Calculations on the second reaction intermediate (IM2) in the aqueous-phase Si–O scission of the SiO2 model cluster SiF3-OSiF3 by H3PO4 (3 further explicit waters, etchant at 1 mol/L, associative path; at this point: adduct) with B3LYP-D4/C-PCM yield a Si(central)–O(leaving) bond length of 1.724 Å. With B3LYP-D4/C-PCM, we obtain for the third transition state in the aqueous cleavage of the Si-O bond of Si(OH)F2-OSiH3 (a cluster model of SiO2) by OH⁻ (4 further explicit waters, etchant at 1 mol/L, associative path; at this point: Si-O breaks) a Si(central)–O(leaving) bond length of 2.610 Å and a magnitude of the unstable-mode frequency of 108 1/cm. Calculations on the first intermediate in the aqueous cleavage of the Si-O bond of SiF3-OZr(OH)3 (a cluster model of a silicate of Zr) by acid hydrolysis with H3O⁺ (3 further explicit waters, etchant at 1 mol/L, associative path; at this point: adduct) with B3LYP-D4/C-PCM yield a Si(central)–O(leaving) bond length of 1.649 Å. With B3LYP-D4/C-PCM, we obtain for the first intermediate in the aqueous cleavage of the Si-O bond of Si(NH2)(OH)2-OSiH3 (a cluster model of silicon oxynitride) by HF2⁻ with NH4⁺ (3 further explicit waters, etchant at 1 mol/L, its parts already together, associative path; at this point: adduct) a Si(central)–O(leaving) bond length of 1.659 Å, a d(Si–F) of the new bond of 1.718 Å and an angle between the newly bound group and the leaving group at the reaction center of 93 °.